Computed values

1. Fe1 O4 Rb3 (Fmm2, orthorhombic): r2SCAN+U crystal density 3.98 g cm⁻³, signed distance to the hull of all other phases (positive above) 32 meV per atom
2. MnNi2Cu (P4/mmm): GGA-PBE average volume per atom 11.7 Å³ per atom
3. Cu2 O3 Sr1 (I4₁/amd, tetragonal): r2SCAN+rVV10 maximum local magnetic moment 0.48 μB, saturation magnetic polarisation Js 0.00 T, magnetic energy difference ΔE = E_other − EFM (lowest-energy other order) -83 meV per magnetic atom
4. Ag1 Cl3 Pb1 (R3c, rhombohedral): r2SCAN+rVV10 average volume per atom 27.1 Å³ per atom